IrO12Sc6(0001) slab [R-3, no. 148]; r2SCAN; surface energy σ: 0.92 J m-2
cesium hexafluorobromate (CsBrF6) [R-3, no. 148], (11-20)-oriented surface; r2SCAN; surface energy σ: 0.09 J m-2
defect chalcopyrite magnesium gallium selenide(101) slab; r2SCAN+rVV10; surface energy σ: 0.63 J m-2
CrCuGe5Ti4(100) slab [I222, no. 23]; r2SCAN; surface energy σ: 1.39 J m-2
CdCu2S3SiTe(110) slab [Pmn21, no. 31]; r2SCAN; surface energy σ: 0.24 J m-2
CsCrN2 [Fd-3m], (331) surface; r2SCAN; surface energy σ: 0.67 J m-2
TiAl2 [I41/amd], (114) surface; r2SCAN; surface energy σ: 1.80 J m-2
NaFeAlH6 [P312], (0001) surface, no spin; r2SCAN (remark: may be polar); surface energy σ: 0.87 J m-2
CdLiSb(10-10) slab [P63mc, no. 186]; r2SCAN (remark: may be polar); surface energy σ: 0.60 J m-2
NTi3Zn(130) slab [Cmcm, no. 63]; r2SCAN; surface energy σ: 2.05 J m-2
Al3Mn2(321) slab [P4132, no. 213]; r2SCAN; surface energy σ: 1.56 J m-2
BaCd2O3(010) slab [Pmmn, no. 59]; r2SCAN+rVV10; surface energy σ: 0.99 J m-2